Calculated properties

amorphous HfO$_{2}$ surface bearing 6.7 OH groups per nm², reaction Hf(NMe2)4 → HfC8H24N4(H)* (in which the surface's O-H bond parts, with what it took from the surface in brackets; Hf(NMe2)4 = tetrakis(dimethylamido)hafnium) at a full inhibitor layer of 1-octanethiol (bound by OctSH + OH* → C8H17S* + H2O; 4.2 per nm²), less one molecule per cell,, surface cell area 1.19 nm² by HSE06-D3(BJ)//r²SCAN+rVV10 (remark: not checked against measurements; one patch of a glass that a learned potential made) -> adsorbed-product state energy with respect to the isolated reactants -1.47 eV